Simulation summary

IrSi (Pnma, orthorhombic), Bi-on-Ir substitution, rich limits set by the pure elements or spontaneous vacancies, ignoring other compounds
functional: PBEsol on r²SCAN geometries
remark: not checked against measurements
defect formation energy of dissolved Bi, Ir-rich chemical potentials, bulk Bi reference: 4.22 eV
defect formation energy of dissolved Bi, Si-rich chemical potentials, bulk Bi reference: 2.76 eV

an extra Ge atom in amorphous Zr2Al2O7, charge +3, Fermi level at mid-gap, mean over cells' lowest sites
functional: r²SCAN
remark: not checked against measurements; a learned potential made the glass
heat of solution relative to bulk Ge: 2.15 eV
insertion energy relative to an isolated Ge atom: -1.73 eV

Ta2N (P-31m), interstitial Ir
functional: r²SCAN
remark: not checked against measurements; a lower, disordered structure isn't counted
heat of solution of Ir from bulk iridium: 6.46 eV

nickel disilicide (NiSi2) (No. 225), interstitial Mo atom (Mo(i))
functional: PBEsol on r²SCAN geometries
remark: not checked against measurements
heat of solution of Mo from bulk molybdenum: -0.03 eV